Simulation summary

Pt5Ni7 (Pmmm)
functional: PBEsol+DMFT
largest persistent d-electron local moment in the paramagnet: 0.369 μB
highest instantaneous on-site magnetic moment of the d electrons: 1.063 μB
quasiparticle mass enhancement 1/Z: 1.829

Ca2HfSe4 (P21/m)
functional: HSE06 hybrid DFT
cell volume per atom: 28.6 Å^3/atom

LiIn5S4Se4 (P-42m), under uniaxial strain of -2% in the [110] direction
functional: HSE06 hybrid DFT
computed minimum direct energy gap: 2.075 eV

HfNi7 (P-6m2)
functional: r2SCAN meta-GGA
density of states N(E) averaged over approximately EF ± 0.2 eV: 1.320 states/eV per atom
spin polarisation of the electronic states near the Fermi level: -72.02 %
maximum spin magnetic moment on a single atom: 0.661 μB

Pt2PdNi3 (P3m1)
functional: SevenNet-l3i5 (machine-learned potential)
remark: without LO-TO splitting
top zone-centre optical mode: 268 cm^-1

Cu2HgSnS4 (I-42m), -2% isotropic strain within the (001) plane
functional: r2SCAN meta-GGA
lattice parameter a: 5.477 Å
cell length c: 11.22 Å
mass per unit volume: 5.669 g/cm3
average distance from each atom to its closest neighbor: 2.345 Å
minimum distance from Sn to its nearest neighbors: 2.438 Å
longest Sn–neighbour distance in the first coordination sphere: 2.438 Å
experiment: unstrained Cu2HgSnS4 (stannite, I-42m): a = 5.576, c = 10.871 Å (300 K); unstrained Cu2HgSnS4 (tetragonal, I-42m): density = 5.66 g/cm³ (from X-ray cell)

UFeS3 (Cmcm)
functional: r2SCAN meta-GGA
remark: doubtful: the cell isn't fully relaxed
magnetic moment per atom: 1.20 μ_B/atom

Pb2ZnSSe2 (Cmc21)
functional: AM05
remark: doubtful: it includes the strain energy of another functional's geometry
ΔHf: -0.53 eV/atom

SnGe3Si6 (R3m)
functional: MACE-MPA-0 (machine-learned potential)
bulk modulus B0: 74 GPa

Zn3Al4Ga (R-3m), shear strain of +3.6% between the [1-100] and [11-20] directions
functional: vdW-DF3-opt2
density of states N(E) averaged over approximately EF ± 0.2 eV: 0.342 states/eV per atom

CaGdIrPt (Amm2)
functional: PBEsol+SOC
maximum spin magnetic moment on a single atom: 6.751 μB
magnitude of the largest atomic orbital magnetic moment: 0.051 μB

Ti4CuAl (P4/mmm), +1.5% isotropic strain within the (110) plane
functional: DFT (PBEsol)
cell volume per atom: 15.7 Å^3/atom

Ta8Ni3Pt (Ibam)
functional: HSE06 hybrid DFT
remark: doubtful: it includes the strain energy of another functional's geometry
total-energy difference E − E(ordered P422): -2.617 meV per atom

CdPb7Te8 (R3m)
functional: r2SCAN meta-GGA
computed minimum direct energy gap: 0.904 eV

La2PtO4 (I4/mmm)
functional: PET-OMat-S (machine-learned potential)
cell volume per atom: 15.4 Å^3/atom

In3Ga5N7Sb (Pm)
functional: HSE06 hybrid DFT
computed bandgap energy: 0.00 eV